- TaBiBa₂O₆ (C2/m, no. 12), biaxial ε∥ = +2%, (100) plane: DFT-r2SCAN (remark: without LO-TO splitting) highest-frequency Γ mode without LO–TO splitting 753 1/cm
- BiLa₂O₂ (I4/mmm, no. 139), +1.12% [001]/[100] shear strain: DFT-r2SCAN electronic density of states near the Fermi level (within about 0.2 eV) 0.154 states/eV per atom, strain energy per atom 0.214 meV/atom, shearing stress 0.258 GPa
- Rh₂TiW₃ (Fmm2, no. 42): r²SCAN+SOC electronic density of states near the Fermi level (within about 0.2 eV) 0.806 states/eV per atom
- SnZrSr₂O₆ (Pm, no. 6): DFT-PBEsol (remark: without LO-TO splitting) highest-frequency Γ mode without LO–TO splitting 744 1/cm
- Al₂TaW₅ (P4̄m2, no. 115): WC (remark: doubtful: it includes the strain energy of another functional's geometry) ΔHf -0.1 eV/atom
- In₂Au₃Zr₂ (R3̄m, no. 166): SevenNet-l3i5 (machine-learned potential) (remark: doubtful: it relaxed to a cell whose proportions differ from the given one's by over 8%) ΔHf -0.4 eV/atom
- HgCd₇S₈ (P3m1, no. 156): DFT-r2SCAN calculated Eg 1.1 eV
- Mn₂Ge (P6₃/mmc, no. 194), biaxial ε∥ = +1%, (0001) plane: rev-vdW-DF2 volume per atom 13 Å^3/atom
- CuLiV₄C₂ (P6̄m2, no. 187), fixed V₄AuCuC₂ cell: SCAN electronic density of states near the Fermi level (within about 0.2 eV) 0.770 states/eV per atom
- CaSrAgGa (F-43m): MS0 volume per atom 27 Å^3/atom
- AlCo₃Zr₂ (R3̄m, no. 166): DFT-PBEsol volume per atom 14 Å^3/atom
- FeCaF₆ (R3̄, no. 148): PBEsol+SOC magnetic moment 0.3 μB per atom